Calculated properties

According to DFT-HSE06, ZnMgSiGeO6 (space group R3) (remark: doubtful: it includes the strain energy of another functional's geometry) has a mixing energy relative to MgZnGe2O6 and MgZnSi2O6 in the R3 structure of 7.127 meV/atom.